Calculated properties

When a tetragonal Ba2Nb5O9(001)/tetragonal Ta2Ni(110) stack is calculated with r2SCAN+rVV10, the work of separation (WoS) is 2.99 J/m², the shortest interatomic distance across the interface is 2.11 Å and the contact potential difference (CPD) is -0.81 eV. When P-3m1 PtS2(0001) on Fd-3m Ge(111) is calculated with r2SCAN+rVV10, the work of separation (WoS) is 0.67 J/m², the shortest interatomic distance across the interface is 2.51 Å and the interfacial dipole shift is 0.31 eV.